In experiments on Hg2Ta2O7 (Fd-3m), the band gap is 1.8 eV. r2SCAN gives Hg2Ta2O7 [Fd-3m] a computed band gap of 1.07 eV.
Slack's formula on r²SCAN+rVV10's elastic constants gives barium tritelluride (BaTe3) [P-42_1m] a lattice thermal conductivity at 300 K by Slack's formula of 3.4 W/(m K).
optB86b-vdW gives IrTeSe [P3m1] a density of 9.98 g/cm³, an energy above competing phases of 71 meV/atom and a states at Fermi level of 0.69 per eV per atom.
PBEsol, harmonic predicts that ReAlGe [I4mm] (element: Ge) has a root-mean-square displacement of Ge along one axis at 298 K by PBEsol of 0.058 Å.
r²SCAN+rVV10 gives Rb2Ge2O5 [R32] (gap: HSE06, wavelength: 589, thickness: 500) a computed Kane energy of the transition across the least direct gap of 0.49 eV.
r2SCAN predicts that LiZnI5 [Cm] has an electronic permittivity of 3.88, a lowest optical vibration at Γ of -14 cm⁻¹ and a highest vibration at Γ, with the longitudinal shift of 372 cm⁻¹.
r2SCAN predicts that Ca3N [P6_3/mcm] has a density of 1.89 g/cm³, an energy above competing phases of 26 meV/atom, a cohesive energy of 3.41 eV/atom and a states at Fermi level of 0.46 per eV per atom.
a switching path (energies and Berry phases in r²SCAN) predicts that Sb4AsF15 [Ama2] has an ideal switching field of 20.6 MV/cm.
r²SCAN+rVV10, from the optical spectrum gives Rh2IrPt4Cu2 [I4/mmm] a plasma energy of the free electrons of 6.32 eV.
r²SCAN+rVV10 gives Na4AgAuBi2 [P-6m2] an energy of formation of -0.34 eV/atom.
r2SCAN predicts that LiSc2O3 [I4_1/amd] has a density of 3.94 g/cm³, an energy above competing phases of 24 meV/atom, a cohesive energy of 6.24 eV/atom and a states at Fermi level of 0.19 per eV per atom.
r²SCAN, from the Fermi surface gives ZrCoAl [P-62m] a mean plasma frequency of 2.68 eV.
isotropic Eliashberg theory in PBEsol gives HfPd5 [Cmmm] a superconducting temperature by isotropic Eliashberg theory of 0.0 K.
Boltzmann equation in PET-MAD, on a structure that the potential relaxed and DFT didn't predicts that LiP2 [C2/m] (temperature: 300) has a share of the lattice thermal conductivity that is tunnelling between modes at 300 K by the Boltzmann equation in a learned potential of 5 %, a share of the heat-carrying phonons' scattering that is by four-phonon collisions at 300 K by the Boltzmann equation in a learned potential of 17 % and a free path beyond which half of the heat is carried at 300 K by the Boltzmann equation in a learned potential of 19.3 nm.
r2SCAN predicts that LiGaAl [I4mm] has a volume of 16.4 Å³/atom.
r2SCAN gives ErAlWO6 [P312] (remark: 4f moments left out) a net moment of 0.00 μB/atom.